crystal  space group  functional  calculated band gap [eV]
Rb2LaCeO4  P2/m  HSE06 hybrid DFT  2.46
Tl3ThF7  Cm  HSE06 hybrid DFT  5.19